Simulation summary

cubic indium(II) sulfide (InS) (Fm-3m), (111)-oriented surface; r2SCAN+rVV10 (remark: perhaps lowered by a distortion); surface energy: 0.14 J/m^2
KBr (110) grown on NaCl (100); r2SCAN+rVV10 with HSE06 band edges; valence band offset (KBr relative to NaCl): 0.632 eV; conduction band offset (KBr relative to NaCl): -0.537 eV